Calculated properties

r2SCAN predicts that the (0001) surface of Mg2Pd3Sn [P-3m1] (ending in half a plane of Pd over Mg, Pd and Mg) has a work function of 3.98 eV. r2SCAN+rVV10 gives monoclinic Ag1 Mo6 Te6 (0 0 1) [C2/m, #12] (Te termination above Te and Mo) a work function of 5.11 eV. r2SCAN gives tetragonal Mg5 Zn1 (0 0 1) [P4/mmm, #123] (Mg termination above Zn) a work function of 3.50 eV. r2SCAN gives orthorhombic Ge5 Rh3 Y2 (1 1 0) [Ibam, #72] (Y termination above 2 Ge) a work function of 3.76 eV. r2SCAN gives orthorhombic Cu1 Ge6 Ho2 (0 0 1) [Amm2, #38] (2 Ge termination above Ho) a work function of 5.17 eV. r2SCAN gives tetragonal As2 Ba1 Nb1 Rh1 (0 0 1) [I-4m2, #119] (a half-occupied layer of Ba termination above As) a work function of 1.47 eV. r2SCAN predicts that tetragonal La2 Mn1 Pt3 Si4 (1 0 0) [P-4m2, #115] (LaPt2Si2 termination above LaMnPtSi2) has a work function of 4.04 eV. r2SCAN gives tetragonal Ge1 La1 Sc1 (0 0 1) [I4/mmm, #139] (La termination above Ge) a work function of 2.28 eV. r2SCAN gives α-RhBi2 (0 1 0) (Bi termination above Rh) a work function of 4.30 eV. r2SCAN gives tetragonal In1 Ir4 Sb3 Sr2 (1 0 1) [P-4m2, #115] (a half-occupied layer of Sr termination above IrSb) a work function of 3.09 eV. r2SCAN predicts that cubic C1 N7 Ti8 (3 1 1) [Fm-3m, #225] (N (out of CN3) termination above a half-occupied layer of Ti, 3 N (out of 4 N) and 4 Ti) has a work function of 3.77 eV. r2SCAN gives cubic Al1 Mn4 Zr1 (1 1 0) [F-43m, #216] (ZrMn2Al termination above 2 Mn) a work function of 3.86 eV. r2SCAN gives tetragonal Co1 Ni5 (1 0 3) [P4/mmm, #123] (Co1 Ni5 termination above Co1 Ni5) a work function of 4.91 eV. r2SCAN gives tetragonal Co1 P1 Ta4 (1 1 0) [P4/mcc, #124] (a half-occupied layer of Ta termination above CoP) a work function of 4.04 eV. r2SCAN gives tetragonal Ge2 Pd1 Sn1 Sr1 (1 0 1) [I4mm, #107] (Sr termination above Ge) a work function of 2.14 eV. r2SCAN predicts that tetragonal Al8 Cu4 Eu1 (1 0 0) [I4/mmm, #139] (Al termination above Al and 4 Cu) has a work function of 4.41 eV. r2SCAN predicts that hexagonal Au1 Nd1 Sb1 (0001) [P63/mmc, #194] (a half-occupied layer of Nd termination above Sb) has a work function of 2.14 eV. r2SCAN predicts that the (111) surface of rock-salt TmAs [Fm-3m] (ending in half a plane of Tm over As) has a work function of 2.05 eV. r2SCAN gives tetragonal As1 Ta1 (1 0 1) [I41md, #109] (As termination above Ta) a work function of 5.00 eV. r2SCAN+rVV10 predicts that tetragonal La1 Te2 (1 1 1) [P4/nmm, #129] (La termination above Te) has a work function of 4.19 eV. r2SCAN gives orthorhombic In1 Nb4 Ti1 (1 1 0) [Cmmm, #65] (a half-occupied layer of In termination above Nb) a work function of 4.16 eV. r2SCAN predicts that orthorhombic Er1 Zn2 (1 0 1) [Imma, #74] (Er termination above Er) has a work function of 2.96 eV. r2SCAN predicts that the (001) surface of Mg5TiZn6 [Cmmm] (ending in half a plane of Mg over 3 Zn) has a work function of 3.57 eV. r2SCAN gives A15 Nb3Te (1 1 0) (Te termination above Nb) a work function of 4.04 eV. r2SCAN gives orthorhombic B10 Ni1 Th2 (1 0 0) [Pbam, #55] (a half-occupied layer of ThB2 termination above ThB2) a work function of 3.03 eV. r2SCAN gives orthorhombic C4 Ga1 Zr6 (0 2 1) [Cmcm, #63] (Zr termination above C, C and ZrGa) a work function of 3.43 eV. r2SCAN gives L1₂-ordered Pt3Ag (1 0 0) (PtAg termination above 2 Pt) a work function of 5.04 eV. r2SCAN predicts that antiperovskite Mn3PtN (1 0 0) (Mn2N termination above MnPt) has a work function of 3.52 eV. r2SCAN predicts that C14 NbCo2 (10-11) (NbCo termination above Co) has a work function of 4.23 eV. r2SCAN gives hexagonal B2 Co3 Y1 (0001) [P6/mmm, #191] (YB2 termination above 3 Co) a work function of 2.96 eV. r2SCAN predicts that orthorhombic In6 Sc1 Y5 (0 1 1) [Immm, #71] (In termination above Y) has a work function of 3.49 eV. r2SCAN predicts that tetragonal Au3 Ga4 Si1 Sr2 (1 0 0) [P-4m2, #115] (SrAuGa2Si termination above SrAu2Ga2) has a work function of 3.74 eV.